gaseous Zr(OEt)3, name: triethoxozirconium
functional: binary-encounter-Bethe (BEB) theory on G0W0 levels//ωB97X-D3(BJ)
remark: not checked against measurements
electron-impact ionization rate coefficient (Maxwellian electrons, kT = 2 eV): 1.6e-15 m³/s
electron-impact ionization rate coefficient (Maxwellian electrons, kT = 3 eV): 8.4e-15 m³/s
electron-impact ionization rate coefficient (Maxwellian electrons, kT = 5 eV): 4.4e-14 m³/s
electron-impact ionization rate coefficient (Maxwellian electrons, kT = 10 eV): 2.1e-13 m³/s

cubic CoSi2 (cobalt disilicide) (Fm-3m, cubic), randomly distributed substitutional Cu on Co sites, Co-site fraction 9%, overall site fraction 2.9/100, no phonons, direction-averaged
functional: LDA + Kubo-Greenwood on PBEsol geometries
remark: the extrapolation to zero broadening is over 20% unsure
residual resistivity: 4.8 μΩ cm
residual resistivity per defect concentration: 1.7 μΩ cm per % of sites

ordered In0.5Ga0.5As, struck As lattice atom, CuAu-ordered zinc blende structure, bonded to 2 Ga and 2 In, 144-atom cell at 0 K, kicked along [1 -0.15 -0.7], 42° from pointing at a bonded neighbour, on a line that passes 1.1 Å from the As atom 4.2 Å ahead
functional: r2SCAN molecular dynamics
greatest kinetic energy of any other atom (after a recoil of 6.91 eV): 1.7 eV
greatest kinetic energy of any other atom (after a recoil of 8.29 eV): 2.1 eV
greatest kinetic energy of any other atom (after a recoil of 9.95 eV): 1.6 eV
greatest kinetic energy of any other atom (after a recoil of 11.9 eV): 1.6 eV
greatest kinetic energy of any other atom (after a recoil of 14.3 eV): 1.7 eV
greatest kinetic energy of any other atom (after a recoil of 15.7 eV): 1.8 eV

cubic yttrium oxide, Si–Zr complex (Si_Y–Zr_Y), charge -2, C1 symmetry, local vibrational mode: the only one found about its light atoms, mainly a stretch of O-Si
functional: DFT-r2SCAN
share of the mode's kinetic energy (on an O 1.77 Å from the defect's Si): 0.56
share of the mode's kinetic energy (on the defect's Si): 0.18

aqueous Si-H bond oxidation of SiF3-H by H2O2 (with HF), 3 more explicit waters, c(etchant) = 1 mol/L, etchant preassembled, oxidation in multiple steps
functional: PBE0-D3(BJ)/SMD//B3LYP-D4
remark: this method missed its lab check
Gibbs energy barrier at 25 °C (largest rise from the reactants or any minimum reached first): 62.8 kJ/mol
log10 of the Eyring rate per bond in s⁻¹ (25 °C, 1 mol/L of preassociated etchant): 1.8

monoclinic BiSbTe3 (P2/m, monoclinic), B at the Te position (B_Te), ordered alloy, 2n, first shell of 1 Sb plus 2 Bi averaging 3.04 Å
functional: DFT-HSE06
remark: this charge state isn't settled
distance from the B atom to its nearest neighbour, Te (charge -1): 2.28 Å
displacement of the B atom from the lattice site (charge -1): 0.36 Å
distance from the B atom to its nearest neighbour, Te (charge -3): 2.25 Å
displacement of the B atom from the lattice site (charge -3): 0.48 Å

amorphous ternary oxide containing indium and gallium in a mole ratio of 1 to 1, In atom (bonded to 5 O; 2.55 Å from the defect) at an O vacancy holding one H (charge -1; as H on metal; the missing O was bonded to 3 In and 1 Ga; nearest metals In at 1.6 Å, Ga at 1.7 Å, In at 2.4 Å, In at 2.4 Å and Ga at 3.6 Å)
functional: DFT-r2SCAN
remark: not checked against measurements; a learned potential made the glass; metals trap two of the electrons, and in HSE06 such forms are almost never as stable as charge +1; without the cell's charged background, about 0.2 eV higher per unit of positive charge; with the core hole its sign may differ
initial-state In 1s binding-energy shift (relative to its element's mean in the defect-free film): 0.24 eV
initial-state In 1s binding-energy shift (relative to the same atom without the defect): 0.18 eV

OH adsorbed on hydroxylated tetragonal SrTiO3(001), SrO-ended, with 3.3 OH that bridge two Sr and 3.3 lattice OH per nm², adsorbed without dissociation, 0.83/nm²
functional: r2SCAN+rVV10
remark: not checked against measurements; the real surface's reconstruction is left out; the surface is metastable, as it has a lower form
adsorption energy (negative if bound): -1.52 eV

a single Rh adatom on Ni(100)
functional: transition-state theory on r2SCAN+rVV10 with RPBE's prefactor
remark: this method missed its lab check on barriers; the prefactor is assumed, and may be tenfold off
rate per path of exchange with a surface atom (25 °C): 8.8e-08 s⁻¹
rate per path of exchange with a surface atom (100 °C): 0.00074 s⁻¹
rate per path of exchange with a surface atom (250 °C): 22 s⁻¹
rate per path of exchange with a surface atom (400 °C): 6600 s⁻¹

molybdenum substituting for nickel at the Σ5 (310)[001] symmetric tilt grain boundary in fluorite NiSi2, 1 solute atom per 0.92 nm²
functional: RPBE
remark: not checked against measurements; may depend strongly on the coverage; the fracture surfaces are metastable; the cut leaves faces that lie above the crystal's plain ones
Rice-Wang change in the work of separation per solute atom (negative if embrittling) (solute at its most stable site on either fracture surface): -0.07 eV

gaseous Co(CO)2(NO), name: dicarbonyl(nitrosyl)cobalt
functional: binary-encounter-Bethe (BEB) theory on G0W0 levels//ωB97X-D3(BJ)
remark: not checked against measurements; spin-contaminated
peak total electron-impact ionization cross section: 13.2 Å²
electron energy at the peak of the ionization cross section: 101 eV

periodic bulk crystal of LaF3 (P-3c1), etch reaction LaF3(s) + PEt3(g) → LaF3(PEt3)(g)
functional: rev-vdW-DF2//r2SCAN+rVV10
remark: only r2SCAN+rVV10 has a lab check's verdict
overall reaction energy per atom removed: 3.02 eV

slab of Pca2_1 Hf0.5Zr0.5O2(001) in contact on both sides with the Si face of short-circuited CoSi2(001) electrodes, 8 cation planes thick, ordered alloy, fluorite-type CoSi2 strained to fit the film, abrupt single-domain model, polarization counted from cubic fluorite, with 1/2 N added for each outermost cation at its top interface, polarized toward the top interface
functional: r2SCAN+rVV10
remark: not checked against measurements; the electrode is strained by up to 5.1%
out-of-plane electric field in the film (negative if it opposes the polarization): -2.7 MV/cm

cubic gallium phosphide, N–H complex (N_P–H_i), charge -1, C2v symmetry, local vibrational mode: the 5th highest of 6
functional: DFT-r2SCAN
remark: the cell may be too small
share of the mode's kinetic energy (on the defect's N): 0.89
share of the mode's kinetic energy (on the defect's H): 0.03
angle of the motion from a ⟨100⟩ direction (for the defect's N): 0 degrees

rhombohedral perovskite lanthanum aluminate, Fe at the Al position (Fe_Al), μ_tot(q = +1) = 4 μB, μ_tot(q = 0) = 5 μB
functional: DFT-r2SCAN
remark: the carrier changes its orbital on the way; such barriers missed their lab check, and real ones can be far lower
Marcus capture barrier (electron capture at charge +1): 1.43 eV
Marcus capture barrier (hole capture at charge 0): 0.00 eV

a-InGaZnO4 with OH coverage of 6.9 nm⁻², surface Ga atom (bonded to 4 O, and to Cl of the adsorbate; 2.3 Å below the adsorbate-free surface's top heavy atom) beside the adsorbed product of the step O-H* + O-ZrCl3* → (O)2ZrCl2* + HCl (earlier: ZrCl4 binds at O-H and loses Cl as HCl), adsorbed at a surface density of 0.86 × 10¹⁴ per cm²
functional: r2SCAN on r2SCAN+rVV10 geometries
remark: one small patch, and a learned potential made the glass; the surface is metastable, as it has a lower form; the product may have lower forms
Bader charge of Ga (ground state): 1.91 e
Bader charge of Ga (with the core hole, counting its charge): 2.27 e

monoclinic As2Se3 (arsenic triselenide) (C2/m, monoclinic), Be at the As position (Be_As), 4i site, CN = 6 (Se), d_avg = 2.68 Å, optimal growth limit for incorporation, with μ_Be − μ_Be(elemental) = -1.88 eV and μ_As − μ_As(elemental) = -0.31 eV
functional: r2SCAN+rVV10 with HSE06 band edges
remark: not checked against measurements
formation energy with Fermi level at valence band top (charge +1): 1.10 eV
formation energy with Fermi level at valence band top (charge -1): 1.18 eV
formation energy with Fermi level in mid gap: 0.65 eV

rutile germanium dioxide (P42/mnm, tetragonal), Pd interstitial migration, path: the lowest for long-range travel along one line, charge 0
functional: DFT-r2SCAN
remark: not checked against measurements
migration barrier: 0.19 eV

Pt diffusion along the coincidence interface of Cu(111) with N-terminated WC-type TaN(0001), matched at 4:3 surface cells, rotated by 30°, TaN strained by -0.6% and -0.6%
functional: DFT-PBEsol
remark: the same calculation in r2SCAN missed its lab check; an idealized interface
segregation energy from its most stable site in bulk Cu (negative if bound): -0.02 eV

hydroxylated m-ZrO2(-111) surface with terminal OH, bridging OH and H2O coverages of 2.3, 2.3 and 2.3 nm⁻², surface Zr atom (bonded to 6 O, and to N of the adsorbate; 1.9 Å below the adsorbate-free surface's top heavy atom) beside the adsorbed product of the step O-H* + Hf(NEtMe)4 → O-Hf(NEtMe)3* + HNEtMe, adsorbed at a surface density of 0.75 × 10¹⁴ per cm²
functional: HSE06 ΔSCF on r2SCAN+rVV10 geometries
remark: its lab check passed, but had no case like this; its calibration, in a metal, may not carry over; the product may have lower forms; less sure for a transition metal in a compound
core-level Zr 3d5/2 binding energy (from the vacuum level of the adsorbate-free surface, calibrated to one measured line): 186.28 eV

V_O near the orthorhombic HfO2(100)/amorphous Al2O3 interface, 2.8 Å into orthorhombic HfO2 from interface 2, site bonded to 4 Hf
functional: DFT-r2SCAN
remark: one site in one model; the same calculation in HSE06 missed its lab check
transition level above valence band of orthorhombic HfO2 (0/-1): 4.48 eV
transition level above valence band of orthorhombic HfO2 (-1/-2): 4.79 eV

theta-alumina (C2/m, monoclinic), F at the O position (F_O), 3-fold Al-coordinated O site, mean distance 1.79 Å, total magnetic moment 0 μB for q = +1 and 1 μB for q = 0, metastable configuration for q = +1
functional: DD-r2SCAN + one-dimensional multiphonon theory with HSE06 coupling
remark: one charge is never the lowest (negative U); from an extrapolated curve; other routes probably dominate; such values missed their lab check badly, and real capture can be far faster
direct multiphonon capture cross-section at 300 K (electron capture at charge +1): 1.6e-14 cm²

dissociation of adsorbed HCOOH into adsorbed HCOO and H on Ir(111) at an EtCp precoverage of 1.2 nm⁻², simulation cell of 1.61 nm² in the surface plane
functional: harmonic transition-state theory on RPBE//rev-vdW-DF2
log10 of the backward rate constant in s⁻¹ (300 °C, per site at unit coverages): 8.7

a shorted capacitor of polar (Pca21) Hf0.5Zr0.5O2 (001) between Ti-ended TiN(111) electrodes, 8 cation planes thick, ordered alloy, rock-salt TiN strained to fit the film, abrupt single-domain model, polarization counted from cubic fluorite, with 1/6 O removed for each outermost cation at its top interface, at the top electrode
functional: PBEsol on r2SCAN+rVV10 geometries
remark: the same calculation in r2SCAN+rVV10 missed its lab check; a band edge is near the Fermi level in r2SCAN+rVV10, so carriers may spill into the film; electrons in the film probably pin an interface's barrier; includes any change in the interface's bonding
change in the electron barrier on polarization switching (pointing away from the electrode minus toward it): 0.46 eV

ordered Hf0.5Zr0.5O2 (Pc, monoclinic), W–vacancy complex (W_Hf–V_Hf), polar orthorhombic phase, Hf and Zr in alternate (001) planes, charge -1, spin 1/2, about C1 symmetry, nucleus: Zr with 7 O at 2.01 to 2.28 Å, 2.15 Å from the atom with the most spin
functional: PBEsol on HSE06 geometries
remark: this charge is never the stable one; the isotropic part lacks core polarization
axial ⁹¹Zr hyperfine coupling b (A∥ = a + 2b): -1.15 MHz

cubic Si (silicon) (Fd-3m, cubic), K interstitial at the vacancy-type Frank partial, Burgers vector 1/3⟨111⟩, line along ⟨110⟩, fault plane (111), core structure: 5/7 ring, with every atom fourfold, one defect per 15.4 Å of line
functional: dielectric-dependent r2SCAN hybrid on r2SCAN geometries
remark: the same calculation in r2SCAN missed its lab check
binding energy to the dislocation (positive if they attract, charge +1): 4.34 eV

formation of Al(CH3)2* and Cl* from Al(CH3)2Cl* on the Al/Ni-terminated NiAl(110) slab with CH3 preadsorbed at a surface density of 7.5 nm⁻², simulation cell of 0.94 nm² in the surface plane
functional: rev-vdW-DF2
remark: this method missed its lab check on clean surfaces' barriers; the layer has a lower arrangement that the search missed; the barrier may be far too high, as the path may not begin at the reactant's lowest pose; the layer rearranges into a higher form than its reference, and a lower one may exist; it binds differently on the clean surface
energy of the transition state less that on the clean surface, both relative to the gas: 1.19 eV

pristine TiN(100), Si atom (in C3H10NSi; bonded to N and 3 C) of the adsorbed product of the step SiMe3(NHSiMe3) → SiMe3* + NHSiMe3*, adsorbed at a surface density of 0.86 × 10¹⁴ per cm²
functional: r2SCAN on r2SCAN+rVV10 geometries
remark: the program warned about the relaxation's electronic state; the product may have lower forms
Bader charge of Si (ground state): 2.87 e

junction of two bcc Mo(001) electrodes separated by N at 6.7 atoms per nm², stacking from bottom to top, close-packed rows parallel
functional: DFT-r2SCAN
remark: an idealized interface; a lower electronic state may exist
net Bader charge per area of the N: -10.4 e/nm²

zinc-blende SiGe (F-43m), W on Si's site, an ordered alloy, charge 0, spin 1, about Td symmetry, nucleus: W with 4 Ge at 2.48 to 2.49 Å, part of the defect and with the most spin
functional: PBEsol on HSE06 geometries
net spin on the atom (in its Voronoi cell): 1.520 electrons

amorphous ternary oxide containing indium and zinc in a mole ratio of 1 to 2, O vacancy with one H 2.7 Å away (charge 0; as H on metal; the missing O was bonded to 1 In and 3 Zn; the metals nearest to the vacant site are Zn at 1.8 Å, Zn at 1.9 Å, Zn at 1.9 Å, In at 2.6 Å and In at 2.9 Å)
functional: LAK on r2SCAN geometries
remark: not checked against measurements; a learned potential made the glass; it may ionize in a larger cell; this form is never the stable one in HSE06
standard deviation of the whole ESR pattern from In, Ga and H hyperfine splittings: 15.0 mT
standard deviation of the whole ESR pattern from In, Ga and H hyperfine splittings (without the nucleus that adds most): 12.2 mT
participation ratio of the spin (as a share of a cell of about 160 atoms): 0.070

bilayer of SnSSe (S-Sn-Se from the bottom) midway between AbC AcB and AbC BaC stacking, stacking sequence read from the bottom up, capital letters denote anions
functional: r2SCAN+rVV10
remark: not checked against measurements
energy relative to AbC AcB stacking: 15.25 meV per unit cell
interlayer spacing between the facing atomic planes: 3.225 Å
electrostatic potential step (vacuum above minus below): 556.6 mV